Calculated properties

Cu6Pt5 (space group No. 1) by DFT (r2SCAN) => PDOS(E_F) of platinum 5d orbitals per eV per atom of Pt 0.80, PDOS(E_F) of copper 3d orbitals per eV per atom of Cu 0.22